Calculations on Sr3WO6 (tristrontium tungstate) [#64] with r2SCAN+U yield a volume of 14.6 Å³/atom.
With r2SCAN, we obtain for the (1 1 0) face of SnTh5O12 [#29] a surface energy of 1.92 J/m2.
With r2SCAN, we obtain for Ga6WTa9C2 [#149] a formation energy of -0.44 eV/atom.
With PBEsol, we obtain for Ti9Ge5Si2 [#121] a density of 5.80 g/cm³, an energy above competing phases of 65 meV/atom and a states at Fermi level of 0.43 per eV per atom.
With Meep, on r2SCAN with the gap of HSE06, we obtain for Pd2OCl2 [I41/amd] a wire-grid extinction ratio at 193 nm of 41.0 dB and a wire-grid transmittance at 193 nm of 27 %.
Calculations on Ta2AlO6 [#136] with r2SCAN yield a bulk modulus of 259 GPa.
With Boltzmann equation in PET-MAD, on a structure that the potential relaxed and DFT didn't, we obtain for Ta3TiO6 [#148] (temperature: 300) a mean lattice thermal conductivity at 300 K by the Boltzmann equation in a learned potential of 6.03 W/(m K), a lattice thermal conductivity in its best direction at 300 K by the Boltzmann equation in a learned potential of 7.08 W/(m K), a lattice thermal conductivity in its worst direction at 300 K by the Boltzmann equation in a learned potential of 5.51 W/(m K), a ratio of the best direction's lattice thermal conductivity to the worst's at 300 K by the Boltzmann equation in a learned potential of 1.28, a mean lattice thermal conductivity with one isotope of each element at 300 K by the Boltzmann equation in a learned potential of 6.03 W/(m K) and a mean width of the phonons, as a share of their frequency, at 300 K by the Boltzmann equation in a learned potential of 1.71 %.
With r2SCAN with the gap of HSE06, with independent particles, we obtain for Bi2Se2S [#62] (gap: HSE06) a thickness for an optical density of 3 at 193 nm of 59 nm, a film's refractive index n at 193 nm of 0.93 and a film's extinction coefficient k at 193 nm of 1.93.
With PBEsol, we obtain for NH4Ga3F9 [#186] a magnetic moment of 0.00 μB/atom.
Calculations on Sb2O9S2 [#92] with r2SCAN yield a magnetic moment of 0.00 μB/atom.
With r2SCAN, we obtain for Ba2K3N [#164] a width of the clear window above the lowest plasmon of 0.00 eV, a width of the hyperbolic range of photon energy of 0.02 eV, a chroma C* of 20, a lightness L* of 47, a redness a* of 19 and a yellowness b* of -6.
With r2SCAN, we obtain for the (001) surface of TiRh2Pt5BeSi [I4mm] a surface energy of 2.03 J/m2.